DFT results

Crystal; Symmetry; Case; Functional; Remark; Result
wurtzite AlN; P6_3mc, #186; complex formed by substitutional Mg on the Al site and substitutional Y on the Al site (Mg_Al–Y_Al), in its lowest form at each charge; DD-r2SCAN; not checked against measurements; "lowest eigenvalue of the elastic dipole tensor in charge state 0 (positive for lattice expansion) 15.1 eV; intermediate principal elastic dipole component, charge 0 (sign convention: positive = expansive) 26.5 eV; highest principal component of the elastic dipole tensor, P_max (charge state 0, positive for expansion of the host) 27.5 eV"
wurtzite BeO; P6_3mc, #186; In interstitial (In_i), in the lowest form on its migration path; r²SCAN; "a rival form or path lies close; not checked against measurements"; "lowest principal elastic dipole moment at charge +1 and E_F = E_v (positive sign: defect expands the lattice) 29.8 eV; middle eigenvalue of the elastic dipole tensor, charge state +1, E_F at the valence band maximum (positive for lattice expansion) 33.8 eV; most positive principal value of the elastic dipole tensor for charge state +1, Fermi level pinned at the VBM (positive for an expansive defect) 48.7 eV"